Formula; Method; Remark; Result
single Co adatom on the Ru(0001) surface alloy with 25 at.% Ti in the outermost layer; PBEsol; "not checked against measurements; the added element's arrangement is assumed"; hopping diffusion barrier in the easiest direction 0.677 eV
a single Mo adatom on Ti(0001) under 3% of biaxial compression; r2SCAN+rVV10; "not checked against measurements; probably depends on the cell's size; functionals disagree on its spin; the clean slab's structure differs between functionals"; hopping diffusion barrier in the easiest direction 0.040 eV
adsorbed Au monomer on Cu(100) stretched biaxially by 3%; RPBE; not checked against measurements; "hopping diffusion barrier in the easiest direction 0.509 eV; barrier for exchange with a surface atom 0.619 eV"
single Zn adatom on monolayer WS2; HSE06//r2SCAN+rVV10; the same calculation in r2SCAN+rVV10 missed its lab check on barriers; hopping diffusion barrier in the easiest direction 0.002 eV
a single Si adatom on Al(111); r2SCAN+rVV10; this method missed its lab check on barriers; hopping diffusion barrier in the easiest direction 0.056 eV
single Ni adatom on monolayer h-BN under 1.5% of biaxial tension; rev-vdW-DF2; the same calculation in r2SCAN+rVV10 missed its lab check on barriers; hopping diffusion barrier in the easiest direction 0.395 eV
single Mn adatom on clean RuAl(110); rev-vdW-DF2; the same calculation in r2SCAN+rVV10 missed its lab check on barriers; hopping diffusion barrier in the easiest direction 0.700 eV
a single Ti adatom on Ir(100); PBEsol; the same calculation in r2SCAN+rVV10 missed its lab check on barriers; "hopping diffusion barrier in the easiest direction 1.007 eV; barrier for exchange with a surface atom 1.725 eV"